Simulation summary

DFT-r2SCAN run on Ni3Ba (R-3m, rhombohedral) finished: volume per atom = 19.2 Å3/atom
DFT-PBEsol run on Fe2Si (P-3m1, trigonal), Sb-for-Si substitution, 1 in 12 finished: mean density of states in a window of roughly ±0.4 eV centred on E_F = 0.696 states/eV per atom, spin polarization near the Fermi level = 20.44 %, total magnetic moment per cell = 25.12 μB, maximum atom-resolved spin moment = 2.591 μB
PBEsol+DMFT run on Co4NiSi5 (P4/m), neutral Co vacancy, 30-atom cell finished: maximum PM-phase persistent d-shell moment = 0.150 μB, highest instantaneous on-site magnetic moment of the d electrons = 1.310 μB
DFT-HSE06 run on Ni3C (11-20) surface (P6_322, hexagonal), 6.8 Å film finished: work function = 4.58 eV